Computed values

Mg3ZnO4 (Pm-3m, #221), +1% (001) biaxial strain by PBE => lowest zone-center optical phonon frequency (negative if imaginary) 170.6 cm-1
GeBi2Te4 (R-3m), -2% biaxial strain in the (0001) plane by GFN1-xTB (tight binding) => lowest zone-center optical phonon frequency (negative if imaginary) -142.2 cm-1
Cd2AsI (R-3m) by PET-MAD-S 1.6 (machine-learned potential) => lowest zone-center optical phonon frequency (negative if imaginary) -26.85 cm-1
WTiO4 (Cmmm) by PBE => lowest zone-center optical phonon frequency (negative if imaginary) 126.7 cm-1
CaFBr (P4/nmm), on the lattice of CaFCl by PBEsol => lowest zone-center optical phonon frequency (negative if imaginary) 130.6 cm-1, relative permittivity ε_r (electronic contribution, averaged over directions) 3.754, polarization-averaged long-wavelength refractive index 1.938, signed birefringence (n_ε − n_ω) -0.071
GaAl2As3 (P3m1) by PBEsol => lowest zone-center optical phonon frequency (negative if imaginary) 58.39 cm-1
PbS, two-dimensional structure by PBEsol => lowest zone-center optical phonon frequency (negative if imaginary) 38.03 cm-1
Sr2ZrHfO6 (Amm2, #38) by MACE-MPA-0+D3(BJ) (machine-learned potential) => lowest zone-center optical phonon frequency (negative if imaginary) 19.17 cm-1
WC-type NbN by RPBE => lowest zone-center optical phonon frequency (negative if imaginary) 493.8 cm-1
Si (C2/m, #12), -0.8% (001) biaxial strain by PBEsol => lowest zone-center optical phonon frequency (negative if imaginary) 67.07 cm-1
Ga3AlN4 (P3m1, #156) by r2SCAN => lowest zone-center optical phonon frequency (negative if imaginary) 107.4 cm-1
TiWO5 (Amm2) by MACE-MPA-0 (machine-learned potential) => lowest zone-center optical phonon frequency (negative if imaginary) -364.4 cm-1
CdZnO2 (R3m, #160), -1% (0001) biaxial strain by PET-OMat-S (machine-learned potential) => lowest zone-center optical phonon frequency (negative if imaginary) 63.85 cm-1
Ni3N4 (Fd-3m) by PBEsol => lowest zone-center optical phonon frequency (negative if imaginary) 209.5 cm-1
PbSiPAs (R3m, #160) by MACE-MPA-0+D3(BJ) (machine-learned potential) => lowest zone-center optical phonon frequency (negative if imaginary) 12.10 cm-1
ScRe5Sn2C2 (I4/mmm) by PBEsol => lowest zone-center optical phonon frequency (negative if imaginary) -137.6 cm-1